Calculated properties

With RPBE//r2SCAN+rVV10, we obtain for the reaction H2O(g) + CH3* → OH* + CH4(g) (exchange with a surface group; the molecule's H atom bonds to the surface group's C atom, and the rest of the molecule stays on the surface) at a surface In atom on otherwise clean InN(11-20) (a neighbouring N bears H, 1.40 nm² cell) (remark: not checked against measurements) an adsorption energy before reaction (negative if bound) of -0.74 eV and a reaction energy (from the separated reactants to the separated products) of -0.19 eV.